{"compound": "the gas-phase reaction ZnEt2 → ZnHEt + C2H4", "method": "CCSD(T)//PBE0-D3(BJ)", "remark": "not checked against measurements", "single-step enthalpy barrier at 298 K [kJ mol⁻¹]": 187.6}
{"compound": "monocation [TiCl3(H2O)3]⁺ in water solution", "system": "singlet octahedral complex", "method": "ωB97M-V/SMD//B3LYP-D4 with 12 explicit outer waters", "total charge on the outer waters from IAO population analysis [e]": 0.62}
{"compound": "cubic diamond (C)", "system": "Be substitutional (Be_C), total magnetic moment 1 μB for q = -1 and 0 μB for q = -2", "method": "r2SCAN", "remark": "such energies were too low in their lab check", "vertical emission energy for radiative electron capture at charge state -1 [eV]": 2.22, "vertical excitation energy from the defect level to the CBM, initial charge state -2 [eV]": 2.72, "Eem for hole capture at q = -2 (vertical, if radiative) [eV]": 1.64, "vertical excitation energy from the VBM to the defect level, initial charge state -1 [eV]": 2.14}
{"compound": "cyclo[CH(Si)CHCHCHCH] adsorbate on tetragonal MoSi2(112) with Si termination", "method": "rev-vdW-DF2", "Bader charge on the adsorbate (net) [e]": -0.99, "ΔΦ_ads at an area of 1.24 nm² per adsorbate [eV]": -0.53, "highest harmonic vibrational frequency of the adsorbate [cm⁻¹]": 3100}
{"compound": "AuAl2", "space_group": "Fm-3m, no. 225", "system": "fluorite, sheared on the (001) plane in the [100] direction, all other stresses relaxed to zero", "method": "PBEsol", "remark": "the same calculation in r2SCAN missed its lab check; the structure may change to another form before the highest stress", "theoretical shear strength at the first true-stress peak [GPa]": 4.19}
{"compound": "Cu substituting for Al at the coincidence interface of Al-terminated θ-CuAl2(001) with Ti(0001)", "system": "one antisite atom per 1.08 nm², matched at 3:15 surface cells, rotated by 15°, Ti strained by 0.1% and -3.6%", "method": "PBEsol", "remark": "the same calculation in r2SCAN missed its lab check; an idealized interface, with no sites tried inside the Ti; the partner has distorted; the interface was relaxed in a higher electronic state; the conductor would break within itself first", "Rice–Wang change in the work of separation per antisite atom on the CuAl2 fracture surface (negative if embrittling) [eV]": 0.05}
{"compound": "hydrolysis of Si(OH)3–OSiH3 (a cluster mimicking SiO2) at the Si–O bond promoted by H3PO4(aq)", "system": "associative pathway, 3 additional explicit waters, etchant concentration 1 mol/L", "method": "ωB97M-V/SMD//B3LYP-D4", "remark": "this method missed its lab check", "gas-phase electronic energy component of the Gibbs free energy of activation at 25 °C [kJ mol⁻¹]": -58.2, "continuum solvation contribution to the Gibbs energy of activation at 25 °C [kJ mol⁻¹]": 62.4, "ZPE correction to the activation free energy at 25 °C [kJ mol⁻¹]": 17.0, "thermal enthalpy contribution to the Gibbs free energy of activation at 25 °C [kJ mol⁻¹]": -6.3, "entropic contribution (−TΔS‡) to the Gibbs free energy of activation at 25 °C [kJ mol⁻¹]": 69.6}
{"compound": "MgO", "space_group": "Fm-3m", "system": "interstitial Zn, in the lowest form on its migration path", "method": "HSE06", "remark": "not checked against measurements", "elastic dipole P at charge +2, Fermi level at the valence band maximum, with Pij = P δij (positive for expansion of the host) [eV]": 24.9}
{"compound": "4H-SiC", "space_group": "P63mc", "system": "interstitial Zn, in the lowest form on its migration path", "method": "r2SCAN", "remark": "a rival form or path lies close; not checked against measurements", "algebraically smallest eigenvalue of Pij, the elastic dipole tensor, in the 0 charge state (positive if the crystal expands) [eV]": 17.1, "intermediate principal elastic dipole component, charge 0 (sign convention: positive = expansive) [eV]": 18.8, "P1 in the 0 charge state (elastic dipole principal values ordered P1 ≥ P2 ≥ P3, positive for dilatation of the crystal) [eV]": 29.2}
{"compound": "gas-phase reaction GeH3(NEt2) → GeH4 + EtN=CHMe", "method": "transition-state theory on r2SCAN-D4//PBE0-D3(BJ)", "remark": "not checked against measurements", "log10 of the HPL rate constant k∞ in s⁻¹ at 200 °C": -18.8, "log10 of the HPL rate constant k∞ in s⁻¹ at 300 °C": -13.1, "log10 of the HPL rate constant k∞ in s⁻¹ at 400 °C": -9.1}
{"compound": "CsCl-type AgZn", "method": "RPBE", "remark": "not checked against measurements", "spin-summed Fermi surface area [Å⁻²]": 36.0, "mean Fermi velocity vF [×10⁵ m/s]": 14.6, "DOS at EF [states/(eV atom)]": 0.261}
{"compound": "amorphous InGaZnO4 of low density (4.75 g/cm³)", "system": "O atom (of those within 4 Å) whose 1s level changes most at an O vacancy holding one H (charge +1)", "method": "LAK ΔSCF on r2SCAN geometries", "remark": "not checked against measurements; a learned potential made the glass; without the cell's charged background, about 0.2 eV higher per unit of positive charge; some sites include a lasting rearrangement of the glass", "average O 1s binding energy shift of 23 sites with respect to the O average in the defect-free film [eV]": 0.29, "O 1s core-level shift (CLS) from the mean O 1s BE of the defect-free film, minimum across 23 sites [eV]": -0.32, "O 1s core-level binding energy shift relative to the O average in the defect-free film (maximum over 23 sites) [eV]": 0.83, "site-averaged oxygen 1s core-electron binding energy shift (ΔCEBE) for the 3 sites bonded to 2 indium and 1 gallium atoms, relative to the oxygen mean in the defect-free film [eV]": 0.34, "avg. ΔBE(O 1s) (3 sites bonded to 2 In + 1 Ga + 1 Zn, vs. mean O BE of the defect-free film) [eV]": 0.66, "site-averaged oxygen 1s core-electron binding energy shift (ΔCEBE) for the 3 sites bonded to 2 indium and 1 zinc atoms, relative to the oxygen mean in the defect-free film [eV]": 0.14}
{"compound": "one Sb atom filling a single Al vacancy 4.4 Å beneath the Al/Ir-terminated (110) facet of IrAl", "method": "rev-vdW-DF2", "perpendicular height of antimony measured from the outermost atoms of the clean surface [Å]": -4.33, "deviation of the antimony atom from the regular lattice position [Å]": 0.06, "Sb–Ir nearest-neighbour distance [Å]": 2.60, "Sb–Al nearest-neighbour distance [Å]": 3.04, "net charge on antimony (Bader partitioning) [e]": 0.91, "maximum host-atom displacement [Å]": 0.15}
{"compound": "a shorted capacitor of wurtzite Al0.67Sc0.33N (0001) between Zr-ended ZrN(111) electrodes", "system": "8 cation planes thick, ordered alloy with zigzag chains of the rarer cation, rock-salt ZrN strained to fit the film, abrupt single-domain model", "method": "PBEsol in Quantum ESPRESSO on r2SCAN+rVV10 geometries", "remark": "the same calculation in HSE06 missed its lab check; a band edge may be pinned at the Fermi level", "electron injection barrier at the electrode from which the polarization points away [eV]": 0.62, "Φn (P pointing toward the interface) [eV]": 0.23, "p-type Schottky barrier with polarisation pointing away from the interface [eV]": 2.11, "p-type Schottky barrier with polarisation pointing towards the interface [eV]": 2.50}
{"compound": "the third transition state in the aqueous cleavage of the Ge-Si bond of GeH(SiH3)F-SiH3 (a cluster model of SiGe) by OH⁻", "system": "3 further explicit waters, etchant at 1 mol/L, associative path; at this point: H transfer", "method": "ωB97M-V/SMD//B3LYP-D4", "IAO charge on the central Ge atom [e]": 1.05, "IAO-derived partial atomic charge on the Si being displaced [e]": -0.07}
{"compound": "isolated neutral Mg–K atom pair", "system": "different orbitals for different spins, lowest state found", "method": "scalar-relativistic CCSD(T)", "remark": "unlike r2SCAN's", "net number of unpaired electrons at 0.6 Å": 1}
{"compound": "clean Ru(0001)", "system": "reaction MoCl5 → MoCl5* (between the inhibitors) at a full inhibitor layer of butanal (bound by butanal → C4H7O* + ½ H2; 3.8 per nm²), in-plane cell area 1.57 nm², pressure of the gas 10 Pa", "method": "transition-state theory on optB88-vdW//r2SCAN+rVV10", "remark": "not checked against measurements; from a constrained structure, not a true saddle; the adsorbed precursor is ionized, so this holds only at about one per cell; the top may be a constrained point on the way into the layer; with estimated vibrations", "log10 of the rate constant from the adsorbed state in s⁻¹ at 400 °C": 10.4}
{"compound": "a-HfO2 slab with 6.7 surface OH per nm²", "system": "reaction OH* + aniline → NHPh* + H2O, in-plane cell area 1.19 nm², pressure of the gas 10 Pa", "method": "transition-state theory on ωB97M-V//r2SCAN+rVV10", "remark": "not checked against measurements; one patch of a glass that a learned potential made", "Arrhenius desorption energy E_des of the gaseous product, T = 250 °C [eV]": 0.53, "base-10 logarithm of the product desorption rate constant in s⁻¹ at 250 °C": 11.2}
{"compound": "SiI3N(CH3)2* → SiI2N(CH3)2* + I* on the Si-terminated Mo3Si(110) surface", "method": "harmonic transition-state theory on optB88-vdW//rev-vdW-DF2", "remark": "the same calculation in rev-vdW-DF2 missed its lab check on barriers; DFT didn't follow the whole path", "log10 of the reverse rate coefficient in s⁻¹ per surface site at 300 °C, for unit coverages of the reacting species": -4.2, "log10 of the fraction of gas-phase collisions with the surface that lead to reaction at 300 °C": 0.0}
{"compound": "gaseous Ru(OH)4", "system": "name: tetrahydroxoruthenium", "method": "ωB97X-D3(BJ)", "zero-point vibrational energy (ZPVE) [eV]": 1.572}
{"compound": "tetragonal (P42/nmc) HfO2 with B on 12.5% of the cation sites and compensating vacancies on 3.12% of the O sites", "system": "stress-free, one quasi-random Hf28B4O62 cell", "method": "HSE06 on r2SCAN+rVV10 geometries", "remark": "not checked against measurements; the tetragonal cell is distorted, and is tetragonal only on average", "energy of the highest filled state with respect to the polar Pca2_1 phase's, with the anions as the alignment reference [eV]": -0.04, "conduction-band-minimum shift from the polar Pca21 phase's value, anion-aligned [eV]": -0.51}
{"compound": "gas-phase dissociation Si(OEt)3 → Si(OEt)2 + OEt", "method": "PBE0-D3(BJ)//ωB97X-D3(BJ)", "remark": "not checked against measurements; a structure keeps a stray imaginary mode", "bond strength (BDE, 0 K) [eV]": 2.76}
{"compound": "reaction Ti(N(CH3)2)2(C2H4)Cl* → Ti(N(CH3)2)2Cl* + C2H4* on Al-terminated Al3Ti(110)", "method": "optB88-vdW//rev-vdW-DF2", "remark": "the same calculation in rev-vdW-DF2 missed its lab check; DFT didn't follow the whole path", "reaction barrier measured from the adsorbed reactant [eV]": 0.61}
{"compound": "non-crystalline In-Zn oxide of metal composition In:Zn = 1:5", "system": "Zn atom (bonded to 4 O; 3.39 Å from the defect) at interstitial H (charge -1; as a hydroxyl; nearest metals Zn at 2.3 Å, Zn at 2.3 Å, In at 2.5 Å, Zn at 2.6 Å and Zn at 2.6 Å)", "method": "r2SCAN", "remark": "such values missed their lab check; a learned potential made the glass; it may ionize in a larger cell; metals trap two of the electrons, and in HSE06 such forms are almost never as stable as charge +1; includes a lasting rearrangement of the glass; the sign means little, as η is near 1", "zinc-67 quadrupolar coupling C_Q [MHz]": 36.5, "quadrupolar asymmetry parameter ηQ": 0.98}